Calculated properties

Zr3.75Ti1.25Si3 (P63/mcm), random alloy / r2SCAN / ΔH$_{mix}$: 35.1 meV/atom / enthalpic interaction parameter: 0.299 eV per shared site / mass density: 5.50 g/cm3 / relative volume deviation from Vegard's law: 0.6 %
Pb0.743Ge0.257Te (Fm-3m), random alloy / r2SCAN+rVV10 (remark: The cell didn't keep the structure that is given, since the atoms of one kind of site moved 0.10 Å together, so its values are those of a distorted form) / ΔH$_{mix}$: 20.2 meV/atom / enthalpic interaction parameter: 0.212 eV per shared site / mass density: 7.62 g/cm3 / relative volume deviation from Vegard's law: 2.2 %
Sr$_{0.5}$La$_{0.5}$Al$_{4}$ (I4/mmm), disordered solid solution / r2SCAN / ΔH$_{mix}$: 3.3 meV/atom / enthalpic interaction parameter: 0.066 eV per shared site / mass density: 3.38 g/cm3 / relative volume deviation from Vegard's law: -0.1 %
GdV$_{0.5}$Ga$_{0.5}$O$_{3}$ (Pnma), disordered solid solution / r2SCAN+U / ΔH$_{mix}$: 1.3 meV/atom / enthalpic interaction parameter: 0.026 eV per shared site / net spin magnetic moment per atom: 1.20 μB/atom / mass density: 7.76 g/cm3 / relative volume deviation from Vegard's law: -0.1 %
GaSe$_{0.625}$S$_{0.375}$ (P6$_{3}$/mmc), disordered solid solution / r2SCAN+rVV10 / ΔH$_{mix}$: 4.4 meV/atom / enthalpic interaction parameter: 0.037 eV per shared site / mass density: 4.63 g/cm3 / relative volume deviation from Vegard's law: 0.4 %
LaSb$_{0.244}$P$_{0.756}$ (Fm$\bar{3}$m), disordered solid solution / r2SCAN+rVV10 / ΔH$_{mix}$: 35.2 meV/atom / enthalpic interaction parameter: 0.381 eV per shared site / mass density: 5.43 g/cm3 / relative volume deviation from Vegard's law: 0.1 %
CaAl$_{3}$GaO$_{7}$ (C2/c), disordered solid solution / r2SCAN / ΔH$_{mix}$: 2.6 meV/atom / enthalpic interaction parameter: 0.042 eV per shared site / mass density: 3.30 g/cm3 / relative volume deviation from Vegard's law: 0.0 %
Cu$_{2}$Zn$_{0.5}$Fe$_{0.5}$GeS$_{4}$ (I$\bar{4}$2m), disordered solid solution / r2SCAN / ΔH$_{mix}$: -0.3 meV/atom / enthalpic interaction parameter: -0.009 eV per shared site / net spin magnetic moment per atom: 0.00 μB/atom / mass density: 4.37 g/cm3 / relative volume deviation from Vegard's law: -0.1 %
Zn$_{0.875}$Mg$_{0.125}$GeAs$_{2}$ (I$\bar{4}$2d), disordered solid solution / r2SCAN / ΔH$_{mix}$: 3.7 meV/atom / enthalpic interaction parameter: 0.137 eV per shared site / mass density: 5.15 g/cm3 / relative volume deviation from Vegard's law: 0.0 %
Bi$_{0.5}$Sb$_{1.5}$S$_{3}$ (Pnma), disordered solid solution / r2SCAN+rVV10 / ΔH$_{mix}$: 0.3 meV/atom / enthalpic interaction parameter: 0.004 eV per shared site / mass density: 5.12 g/cm3 / relative volume deviation from Vegard's law: 0.1 %
Ca0.25Sc0.75Cu2Si2 (I4/mmm), random alloy / r2SCAN / ΔH$_{mix}$: 5.3 meV/atom / enthalpic interaction parameter: 0.142 eV per shared site / mass density: 5.07 g/cm3 / relative volume deviation from Vegard's law: -0.1 %
Sc0.75Y0.25Al3 (Pm-3m), random alloy / r2SCAN / ΔH$_{mix}$: 6.7 meV/atom / enthalpic interaction parameter: 0.144 eV per shared site / mass density: 3.23 g/cm3 / relative volume deviation from Vegard's law: 0.1 %
Cu$_{0.125}$Ag$_{0.875}$GaS$_{2}$ (I$\bar{4}$2d), disordered solid solution / r2SCAN / ΔH$_{mix}$: 5.9 meV/atom / enthalpic interaction parameter: 0.216 eV per shared site / mass density: 4.64 g/cm3 / relative volume deviation from Vegard's law: -0.1 %
Cu0.746Pt0.254 (Fm-3m), random alloy / r2SCAN / ΔH$_{mix}$: -103.7 meV/atom / enthalpic interaction parameter: -0.547 eV per shared site / mass density: 12.8 g/cm3 / relative volume deviation from Vegard's law: 1.9 %
Cu$_{2}$ZnGe$_{0.375}$Sn$_{0.625}$S$_{4}$ (I$\bar{4}$2m), disordered solid solution / r2SCAN / ΔH$_{mix}$: 2.8 meV/atom / enthalpic interaction parameter: 0.095 eV per shared site / mass density: 4.53 g/cm3 / relative volume deviation from Vegard's law: 0.0 %
GdAl0.5Ga0.5O3 (Pnma), random alloy / r2SCAN / ΔH$_{mix}$: 6.5 meV/atom / enthalpic interaction parameter: 0.131 eV per shared site / net spin magnetic moment per atom: 0.00 μB/atom / mass density: 7.79 g/cm3 / relative volume deviation from Vegard's law: 0.2 %
Ca$_{0.108}$Sr$_{0.892}$O (Fm$\bar{3}$m), disordered solid solution / r2SCAN / ΔH$_{mix}$: 11.6 meV/atom / enthalpic interaction parameter: 0.242 eV per shared site / mass density: 4.86 g/cm3 / relative volume deviation from Vegard's law: 0.2 %
Sn$_{0.879}$Si$_{0.121}$Se$_{2}$ (P$\bar{3}$m1), disordered solid solution / r2SCAN+rVV10 / ΔH$_{mix}$: 12.0 meV/atom / enthalpic interaction parameter: 0.339 eV per shared site / mass density: 5.70 g/cm3 / relative volume deviation from Vegard's law: 0.2 %
CaV$_{0.25}$Sn$_{0.75}$O$_{3}$ (Pnma), disordered solid solution / r2SCAN+U / ΔH$_{mix}$: 17.1 meV/atom / enthalpic interaction parameter: 0.456 eV per shared site / net spin magnetic moment per atom: 0.00 μB/atom / mass density: 5.26 g/cm3 / relative volume deviation from Vegard's law: 0.3 %
Al$_{0.5}$Ti$_{0.5}$B$_{2}$ (P6/mmm), disordered solid solution / r2SCAN / ΔH$_{mix}$: 40.4 meV/atom / enthalpic interaction parameter: 0.485 eV per shared site / mass density: 3.86 g/cm3 / relative volume deviation from Vegard's law: -0.2 %
In$_{0.75}$Ga$_{6.25}$Te$_{10}$ (R32), disordered solid solution / r2SCAN+rVV10 / ΔH$_{mix}$: 2.4 meV/atom / enthalpic interaction parameter: 0.061 eV per shared site / mass density: 5.49 g/cm3 / relative volume deviation from Vegard's law: 0.1 %
GdV$_{0.875}$Ti$_{0.125}$O$_{3}$ (Pnma), disordered solid solution / r2SCAN+U / ΔH$_{mix}$: -4.4 meV/atom / enthalpic interaction parameter: -0.202 eV per shared site / net spin magnetic moment per atom: 1.03 μB/atom / mass density: 7.35 g/cm3 / relative volume deviation from Vegard's law: -0.1 %
Fe$_{1.5}$Ga$_{0.5}$O$_{3}$ (R$\bar{3}$c), disordered solid solution / r2SCAN+U / ΔH$_{mix}$: 14.5 meV/atom / enthalpic interaction parameter: 0.194 eV per shared site / mass density: 5.51 g/cm3 / relative volume deviation from Vegard's law: 0.3 %
Cd$_{0.486}$Zn$_{0.514}$Se (F$\bar{4}$3m), disordered solid solution / r2SCAN+rVV10 / ΔH$_{mix}$: 11.0 meV/atom / enthalpic interaction parameter: 0.088 eV per shared site / mass density: 5.52 g/cm3 / relative volume deviation from Vegard's law: -0.3 %